reaction Ir(MeCp)(cod)(g) + 28 H2O(g) → Ir(s) + 14 CO2(g) + 75/2 H2(g), cod: 1,5-cyclooctadiene | rev-vdW-DF2 (remark: this method missed its lab check, putting depositions too far uphill) | reaction energy (electronic): 12.97 eV | ΔrG at 200 °C, pi = 1 bar for every gas: -5.37 eV | ΔrG at 300 °C, pi = 1 bar for every gas: -7.81 eV | ΔrG at 400 °C, pi = 1 bar for every gas: -10.36 eV
Ge(100)-(2×1), with one H on each dimer atom, band of the antisymmetric C-H stretch of CH3 bonded to N (2 modes per cell) at the reacting site after the step Ge-H* + SiMe3(NMe2) → Ge-NMe2* + SiHMe3, 1.3 nm² cell | DFT-PBEsol (remark: the product may have lower forms) | intensity-weighted band centre (harmonic): 2994 1/cm
amorphous-phase MgAl2O4 | HSE06 on r²SCAN+rVV10 cells (remark: a learned potential made the glass) | calculated band gap including tail states: 5.33 eV
gaseous BF2(thf), name: difluoro(tetrahydrofuran)boron | ωB97M-V//ωB97X-D3(BJ) (remark: not checked against measurements) | adiabatic ionization energy (AIE): 4.45 eV
amorphous In-Ga-Zn-O (In:Ga:Zn = 2:1:2), In atom (bonded to 5 O and 1 H; to 5 O without the defect; 1.96 Å from the defect) at interstitial H (charge -1; as H on metal; nearest metals In at 1.9 Å, In at 2.0 Å, Zn at 3.1 Å, Zn at 3.3 Å and Zn at 3.5 Å) | DFT-r2SCAN (remark: not checked against measurements; a learned potential made the glass; usually not the lowest form at this charge; includes a lasting rearrangement of the glass; without the cell's charged background, about 0.2 eV higher per unit of positive charge; with the core hole its sign may differ) | In 1s binding energy shift without final-state effects, relative to the In average in the defect-free film: -0.26 eV | initial-state In 1s core-level binding energy shift relative to the same atom in the defect-free structure: -0.53 eV
amorphous In-Ga-Zn oxide (In:Ga:Zn = 1:3:6), O atom (of a hydroxyl; neighbours Zn at 2.02 Å (which has 5 O), Zn at 2.08 Å (4 O), In at 2.41 Å (3 O); H at 0.976 Å; 0.98 Å from the defect) at interstitial H (charge -1; as a hydroxyl; nearest metals Zn at 2.4 Å, Zn at 2.4 Å, In at 2.6 Å, Zn at 2.7 Å and Zn at 2.7 Å) | r²SCAN ΔSCF (remark: a learned potential made the glass; metals trap two of the electrons, and in HSE06 such forms are almost never as stable as charge +1; without the cell's charged background, about 0.2 eV higher per unit of positive charge) | O 1s binding energy relative to the average for oxygen in the defect-free film: 1.19 eV
clean CoSi2(111) surface with Si–Co–Si trilayer termination, C atom (bonded to 3 H and Al; one of 2 alike) of intact adsorbed AlMe3, areal coverage of 0.91 per square nanometer | PBEsol ΔSCF on r²SCAN+rVV10 geometries (remark: not checked against measurements; at best metastable, as a reacted form is lower) | ΔBE(C 1s) vs. C bonded to 3 H and Al in AlMe3(g) (adsorbate-free surface work function added): -1.39 eV
CrB-type NiB | LAK (remark: not checked against measurements) | Sharvin conductance per unit area through the (111) plane: 0.671 ×10¹⁵ S/m² | direction-averaged specific Sharvin conductance: 0.686 ×10¹⁵ S/m²
elementary step Mo(CH2CHCHCH2)2* + O* → Mo(CH2CHCHCH2)* + CH2CHCH(CH2)O* on Mo(110) | optB88-vdW//rev-vdW-DF2 (remark: the same calculation in rev-vdW-DF2 missed its lab check; a lower path, on which other bonds change too, may exist; the barrier may be too low, as DFT didn't follow the whole path; the barrier may be far too high, as the path may not begin at the reactant's lowest pose) | activation energy relative to the separately adsorbed reactants: 2.86 eV
amorphous SiO2 with 4.1 OH/nm², reaction [C2H2N3]* + Hf(NMe2)4 → NMe2* + [C2H2N3]Hf(NMe2)3 (Hf(NMe2)4 = tetrakis(dimethylamido)hafnium) at a full inhibitor layer of 1,2,4-triazole (bound by triazole + OH* → C2H2N3* + H2O; 3.4 per nm²), 10 Pa gas pressure, 1.45 nm² cell | transition-state theory on r²SCAN+rVV10 (remark: not checked against measurements; from a constrained structure, not a true saddle; one patch of a glass that a learned potential made; the slab has a lower form; with estimated vibrations) | log10 of the net rate per site in s⁻¹ at 150 °C, ignoring competing reactions: -2.5 | log10 of the net rate per site in s⁻¹ at 250 °C, ignoring competing reactions: -2.9 | log10 of the net rate per site in s⁻¹ at 350 °C, ignoring competing reactions: -3.2
SrPdGa3 [#63], crystal structure from r2SCAN, cell edges c, a, b in order of increasing length | PBEsol + Boltzmann transport with a constant relaxation time (remark: the same calculation in r2SCAN missed its lab check on Hall coefficients for a constant mean free path; a component's sign depends on the scattering that is assumed) | ordinary Hall coefficient R0 at 295 K in a weak field parallel to a (negative for electron-like carriers): 1.97 ×10⁻¹⁰ m³/C | ordinary low-field Hall coefficient RH for B ∥ b at 295 K (negative for electrons): -2.41 ×10⁻¹⁰ m³/C | ordinary Hall coefficient R0 in the low-field limit (T = 295 K, H ∥ c, negative for electrons): -0.699 ×10⁻¹⁰ m³/C | ordinary Hall effect (OHE) coefficient averaged over orientations at 295 K (weak field, negative for electrons): -0.381 ×10⁻¹⁰ m³/C
4H-SiC, Pt substituting for Si (Pt_Si), polytype 4H, Si h-site, defect charge -1, spin 2S = 3, no carrier-phonon scattering, N_def = 1×10²⁰ cm⁻³, orientational average | PBEsol (partly with r²SCAN force constants) + T-matrix and Boltzmann transport (remark: the same calculation in r2SCAN missed its lab check on dopants that give free carriers; the defect's scattering is probably a little low; leaves out scattering by the defect's spin or reorientation; from a small supercell, whose images affect the defect strongly) | κ_lat(200 K): 166 W/m-K | κ_lat(400 K): 105 W/m-K | κ_lat(600 K): 78.6 W/m-K
Ti(NH2)Br4* → TiBr4* + NH2* on N/Ti-terminated TiN(100) | r²SCAN+rVV10//rev-vdW-DF2 (remark: this method puts whole depositions too far uphill) | ΔEr (each adsorbed species calculated separately): -0.05 eV
SiH3F adsorbed on the W(110) surface | rev-vdW-DF2 (remark: this method missed its lab check on binding energies) | ΔG of adsorption at 200 °C and a pressure of 10 Pa, harmonic adsorbate model: -1.52 eV | ΔG of adsorption at 300 °C and a pressure of 10 Pa, harmonic adsorbate model: -1.27 eV | ΔG of adsorption at 400 °C and a pressure of 10 Pa, harmonic adsorbate model: -1.02 eV
SnO2 (P42/mnm) with Sb on 4.17% of the Sn sites (1.1×10²¹ cm⁻³), periodic array of neutral dopants, at the undoped r2SCAN lattice, no spin-orbit coupling | HSE06 on r²SCAN geometries (remark: this method missed its lab check) | calculated electron-induced band gap change in the pristine host (jellium model, equal carrier density): -0.113 eV | absorption-edge blueshift for the pristine host with as many added electrons and a uniform compensating background: 1.437 eV | optical effective mass m*_opt of the dopant-free host with as many extra electrons and a uniform neutralizing background: 0.377 m_e | unscreened free-carrier plasma energy of the undoped crystal with as many electrons and a uniform neutralising background: 2.05 eV
InGaZnO4 in the amorphous phase, O atom (bonded to 1 In, 1 Ga and 1 Zn; 3.58 Å from the defect) at interstitial H (charge +1; as a hydroxyl; nearest metals Zn at 2.5 Å, Zn at 2.5 Å, In at 2.6 Å, In at 2.8 Å and In at 3.1 Å) | LAK on r²SCAN geometries (remark: such values missed their lab check; a learned potential made the glass; includes a lasting rearrangement of the glass; the sign means little, as η is near 1) | ¹⁷O quadrupole coupling constant (C_Q): 4.77 MHz
the reaction Ni(dmap)2(g) + SiH3N(CH3)2(g) → NiSi(s) + 2 CH3N(CH3)CH2C(CH3)O(g) + CH3NCH2(g) + 3 H2(g), dmap: 1-dimethylamino-2-propoxide | RPBE//rev-vdW-DF2 (remark: this method missed its lab check, putting depositions too far uphill) | reaction energy (electronic): 0.42 eV | ΔrG at 200 °C, pi = 1 bar for every gas: -3.18 eV | ΔrG at 300 °C, pi = 1 bar for every gas: -3.81 eV | ΔrG at 400 °C, pi = 1 bar for every gas: -4.45 eV
slab model of the monoclinic HfO2 (111) surface (P21/c, free-standing, 5 cation layers), 1 H2O(ads) per side per cell, cell area 49 Å² | r²SCAN+rVV10 (remark: not checked against measurements) | ⟨M–OH⟩ bond length for surface OH on 1 metal center: 2.04 angstrom | average Bader charge on surface OH species coordinated to 1 metal atom: -0.66 e | mean d(M–OH) for surface OH bonded to 2 cations: 2.11 angstrom | mean Bader charge qB of surface OH species shared by 2 metal centres: -0.67 e
second transition state in the aqueous oxidation of the Ge-Si bond of Ge(SiH3)(OH)2-SiH3 (a cluster model of SiGe) by H2SO5, 3 further explicit waters, etchant at 1 mol/L, its parts already together, multistep oxidation; at this point: Si-O forms, Ge-Si breaks, O-O breaks and H transfer | ωB97M-V/SMD//B3LYP-D4 | Ge–Si(leaving group) Wiberg bond index: 0.71 | IAO net charge q(Ge) of the central atom: 0.93 e | leaving Si atom charge (IAO): 0.45 e
amorphous In-Ga-Zn-O (In:Ga:Zn = 1:3:2), Zn atom (neighbours O at 1.92, 1.95 and 2.33 Å; H at 1.65 Å; nearest metal Zn at 2.90 Å; 1.65 Å from the defect) at an O vacancy holding one H (charge 0; as H on metal; the missing O was bonded to 1 In, 1 Ga and 1 Zn; nearest metals Zn at 1.8 Å, Ga at 1.8 Å, In at 2.5 Å, Ga at 3.1 Å and Zn at 3.2 Å) | HSE06 on r²SCAN geometries (remark: a learned potential made the glass; this form is never the stable one in HSE06) | l = 0 component of the spin population in the atom's PAW augmentation sphere: -0.001 electrons | p-orbital spin population in the atom's PAW sphere: 0.013 electrons | d contribution to the atomic spin moment inside the PAW sphere: 0.013 electrons
bare hexagonal La2O3(0001), C atom (in C2H6N; bonded to 3 H and N, and to La of the surface; C-N 1.47 Å, C-surface La 3.06 Å) of the adsorbed product of the step Hf(NMe2)4 → Hf(NMe2)3* + NMe2*, coverage 0.83 per nm² | HSE06 ΔSCF on r²SCAN+rVV10 geometries (remark: not checked against measurements; the product may have lower forms; a little less sure, as it converged slowly) | C 1s binding energy shift relative to C bonded to 3 H and one N in gas-phase TDMAH: -1.13 eV
the gas-phase reaction Fe(MeCp)2 → Fe(MeCp) + MeCp | a collision-limit estimate on ωB97M-V//PBE0-D3(BJ) (remark: not checked against measurements; unsure, as CCSD(T) disagrees; a ground state's spin is unsure) | upper-bound log10 k(p→∞) at 200 °C, with k in s⁻¹: -23.7 | upper-bound log10 k(p→∞) at 300 °C, with k in s⁻¹: -15.6 | upper-bound log10 k(p→∞) at 400 °C, with k in s⁻¹: -9.9
gas-phase reaction Zr(MeCp)(OiPr)3 → Zr(MeCp)(OH)(OiPr)2 + propene | PBE0-D3(BJ) (remark: not checked against measurements) | ΔH_rxn at 298 K: 81.8 kJ/mol | reaction entropy change at 298 K, 1 bar: 186 J/(mol K)
GaAs:S (F-43m, N_S = 3.4×10²⁰ cm⁻³, 1.56% of As sites), neutral dopants in a periodic supercell, undoped r2SCAN lattice parameters, without SOC | DFT-r2SCAN (remark: not checked against measurements; the Fermi level is uncertain; the sampled k-points may miss some valleys) | εF − εc: 0.679 eV